Simulation summary

GaB4P4Sb [I-4], neutral Sb vacancy, 40-atom cell, from the pure elements | r2SCAN+D3(BJ) | defect formation energy: 4.26 eV
Yb2Sn [P63/mmc], neutral Sn-on-Yb antisite (11-fold site), 36-atom cell, Sn-rich | SCAN (remark: doubtful: it includes the strain energy of another functional's geometry) | defect formation energy: -0.10 eV
Al6GaP3As4 [P-1], neutral antisite P on the As sublattice (P_As) (next to 5 Al and 1 Ga), 28-atom supercell, elemental reference states | DFT (PBEsol) | defect formation energy: -0.23 eV
Al4Nb2Y [I4/mmm], neutral antisite Al on the Nb sublattice (Al_Nb), 28-atom supercell, elemental reference states | DFT (PBEsol) | defect formation energy: 0.46 eV